When cesium on the rubidium site (5-fold site) in Rb2SiS3 (C2/m) (1 of 12 replaced) is calculated with HSE, the calculated max. energy gap near EF is 3.946 eV and the calculated energy gap between occupied and unoccupied states is 3.946 eV. When Co substituting for As (8-fold site) in NbAs2 (C2/m) (1 in 24) is calculated with r²SCAN+rVV10, the ΔE_sub is 3.17 eV. We ran LDA on Sr3Pd3Ga2Sn (Amm2) (remark: doubtful: it includes the strain energy of another functional's geometry) and found that its mixing energy relative to SrPdGa and SrPdSn in the P-62m structure is 11.97 meV atom⁻¹. We ran optB88-vdW on La6Rh10Pt2Ga3As9 (C2) (middle pair) and found that its mean density of states in a window of roughly ±0.4 eV centred on EF is 0.576 states/eV per atom. When nitrogen on the sulfur site (site 1 of 4) in 6R-tantalum disulphide (R3m) (1 of 16 replaced) is calculated with rVV10 (remark: doubtful: the cells may differ in a second way, such as a distortion that only some of them made, so their differences needn't come from the stated change), the mean density of states in a window of roughly ±0.4 eV centred on EF is 0.503 states/eV per atom. When the (001) surface of CaNiGa4 (Pmma) (20.5 Å film) is calculated with r²SCAN, the E_surf is 0.71 J m⁻². When the (010) surface of Mg2Cd3S5 (Imm2) (10.2 Å film) is calculated with HSE, the mean distance to the closest neighbouring atom is 2.442 Å, the separation of the film's two opposite outermost atomic planes is 8.498 Å and the shortest interatomic distance is 2.370 Å. When the (110) facet of NbMnIrAl (F-43m) (t_film = 4.3 Å) is calculated with GGA-PBEsol, the electron work function is 4.50 eV. We ran HSE on the (110) facet of ordered Ga0.5In0.5As (Pmc21) (t_film = 10.7 Å) and found that its CBM depth below vacuum is 3.89 eV. When Ga2Se2Te (I41md) is calculated with r²SCAN+D4, the calculated max. energy gap near EF is 2.117 eV and the calculated energy gap between occupied and unoccupied states is 2.117 eV. We ran GGA-PBEsol on the (101) facet of YNi2Cu4 (I4/mmm) (t_film = 11.3 Å) and found that its E_surf is 1.94 J m⁻². We ran LDA on a neutral Ir vacancy (site 2 of 2) in Sc3IrO6 (R-3) (40-atom cell, from the pure elements) (remark: doubtful: it includes the strain energy of another functional's geometry) and found that its formation energy is 1.31 eV.